Crystal  Symmetry  Theory  Remark  Energy of mixing from Sr6SnGeO2 and Ca6SnGeO2 in the P4/mmm structure [meV/atom]
ordered SrCa2Sn0.5Ge0.5O  Cmmm, no. 65  DFT (r2SCAN)  doubtful: it includes the strain energy of another functional's geometry  24.15